Calculated properties

DFT (PBEsol) run on Al₃Zn in I4/mmm, No. 139 finished: θD^el = 358.5 K
MACE-MPA-0 (machine-learned potential) run on Au₄Pt₃Ni in R3̄m, No. 166 finished: θD^el = 205.2 K